formula & system & theory & remark & saturation coverage θ$_{sat}$ (filled until no sites remain or further molecules gain over 0.5 eV less than the first) [molecules per nm²] \\
\hline
amorphous SiO$_2$ film surface with an areal OH density of 4.1/nm² & inhibitor layer of imidazole (bound by imidazole → imidazole*), surface cell area 1.45 nm² & HSE06-D3(BJ)//r2SCAN+rVV10 & r2SCAN+rVV10 missed its lab check on layers' densities and losses; one patch of a glass that a learned potential made; the slab has a lower form; this layer may not form & 4.1 \\